First-principles data

crystal & symmetry & case & theory & result \\
\hline
HfZrCl8 & P-1 & - & SevenNet-0+D3(BJ) (machine-learned potential) & mean atomic volume 26.7 Å³ per atom \\
(0 1 0)-oriented Fe5CoNi2 surface & Cmm2, orthorhombic & 3.8 Å thick & vdW-DF-cx & density of states within about 0.2 eV of the Fermi energy 1.169 states/eV per atom; highest spin magnetic moment among all atomic sites 2.891 Bohr magnetons \\
CsFe2As2 & I4/mmm & - & DFT (PBEsol) & density of states within about 0.2 eV of the Fermi energy 0.844 states/eV per atom; spin polarization near the Fermi level -65.46 %; highest spin magnetic moment among all atomic sites 0.859 Bohr magnetons \\
(0 0 1)-oriented Ni3Ga4 surface & C2/m, monoclinic & 9.3 Å thick & WC & computed Eg 0.00 eV \\